Calculated properties

When trigonal Mg$_2$Hg$_2$Se$_3$Te in P3m1 (+2% (0001) biaxial strain, out-of-plane dimension fixed) is calculated with PBEsol, the wavenumber of the lowest-lying optical phonon at the Brillouin zone centre (negative if imaginary) is 21.61 cm-1.
We ran HSE12s on tetragonal SrInN in P4/nmm and found that its wavenumber of the lowest-lying optical phonon at the Brillouin zone centre (negative if imaginary) is 84.00 cm-1.